{"compound": "Zr3NbMg2C2", "space_group": "P-3m1, #164", "system": "P3m1 ordering, 0% unlike pairs", "method": "r²SCAN+SOC", "volume per atom [Å3/atom]": 18.4}
{"compound": "Pd2AlGe", "space_group": "P21/c, #14", "system": "keeping the Pd2AlSn lattice", "method": "HISS+SOC", "calculated band gap [eV]": 0.00}
{"compound": "CH3F2NOS", "space_group": "P-1, #2", "system": "pressure: 0.5 GPa", "method": "r²SCAN+D3(BJ)-ATM", "volume per atom [Å3/atom]": 10.7}
{"compound": "Cd3BiCl3", "space_group": "Pm, #6", "method": "PBEsol+D3(BJ)", "remark": "doubtful: the cells may differ in a second way, such as a distortion that only some of them made, so their differences needn't come from the stated change", "electron effective mass [m₀]": 0.22}
{"compound": "In4BiS3", "space_group": "I4/mmm, #139", "system": "pressure: 6 GPa", "method": "r²SCAN", "volume per atom [Å3/atom]": 22.6}
{"compound": "CaAl2Te4", "space_group": "P-42m, #111", "method": "r²SCAN", "electron effective mass [m₀]": 0.23}
{"compound": "SnIn4Te7", "space_group": "P-3m1, #164", "system": "keeping the SnSb4Te7 lattice", "method": "vdW-DF2", "density of states within about 0.4 eV of the Fermi energy [states/eV per atom]": 0.531}
{"compound": "CuRh5Al9", "space_group": "R3, #146", "system": "pressure: 6 GPa", "method": "r²SCAN", "density of states within about 0.4 eV of the Fermi energy [states/eV per atom]": 0.400}